Calculated properties

HSE06 predicts that a nearest-neighbor N_O–V_O pair in rock-salt MgO (charge 0, spin 1/2, about C2v symmetry, nucleus: Mg with 5 O at 2.02 to 2.09 Å, with the most spin, mean of 2 alike) (remark: the isotropic part lacks core polarization) has a ²⁵Mg A-tensor eigenvalue closest to zero of -12.2 MHz, a magnesium-25 hyperfine interaction along the principal axis of second-strongest coupling of -12.2 MHz and a ²⁵Mg principal hyperfine coupling constant of largest magnitude of -16.9 MHz. HSE06 gives Mg on Hf's site next to a vacancy of O in HfZrO4 (space group Pc) (polar orthorhombic phase, Hf and Zr in alternate (001) planes, charge -1, spin 1/2, on the O site with 2 Hf and 1 Zr at a mean 2.11 Å, about C1 symmetry, nucleus: Mg with 5 O at 2.09 to 2.19 Å, part of the defect, 3.97 Å from the atom with the most spin) (remark: the isotropic part lacks core polarization) a ²⁵Mg A-tensor eigenvalue closest to zero of -10.1 MHz, a magnesium-25 hyperfine interaction along the principal axis of second-strongest coupling of -10.1 MHz and a ²⁵Mg principal hyperfine coupling constant of largest magnitude of -12.4 MHz. HSE06 predicts that a nearest-neighbor B_N–Mg_B pair in h-BN (at the measured lattice, charge 0, spin 1/2, about C1 symmetry, nucleus: Mg with 3 N at 1.92 to 2.15 Å, part of the defect, 2.28 Å from the atom with the most spin) (remark: the isotropic part lacks core polarization) has a ²⁵Mg A-tensor eigenvalue closest to zero of -16.5 MHz, a magnesium-25 hyperfine interaction along the principal axis of second-strongest coupling of -16.6 MHz and a ²⁵Mg principal hyperfine coupling constant of largest magnitude of -22.1 MHz.